With HISS, we obtain for the (11-20) surface of ScZrPSe (R3m) (5.5 Å film) a work function Φ of 3.52 eV. With PET-OMat-S (machine-learned potential), we obtain for the neutral Sc vacancy (V_Sc) in CaScIn6 (P4/mmm, #123) (32-atom cell, μi = μi(pure element)) an E_f of 1.32 eV. Calculations on the Zr2FeIn(110) surface (P4/mmm, #123) (slab thickness = 4.4 Å) with LDA yield a work function Φ of 3.77 eV. Calculations on K4Bi3SbS4Se4 (Cm, #8) with HSE06 (remark: doubtful: it includes the strain energy of another functional's geometry) yield a ΔH_mix relative to KBiSSe (Cm) and KSbSSe (Cm) of 1.591 meV/atom.